First-principles data

MACE-MPA-0 (machine-learned potential) run on ordered In0.75Ga0.25Te in I422 (remark: doubtful: the cell and its end members may not have kept one structure) finished: energy of mixing from InTe and GaTe in the I4/mcm structure = 30.84 meV/atom
PBEsol run on InGa3Te4 in I-42m (remark: doubtful: it includes the strain energy of another functional's geometry) finished: energy of mixing from InTe and GaTe in the I4/mcm structure = 24.68 meV/atom
PBE run on ordered In0.5Ga0.5Te in I222 (remark: doubtful: the cell and its end members may not have kept one structure) finished: energy of mixing from InTe and GaTe in the I4/mcm structure = 7.066 meV/atom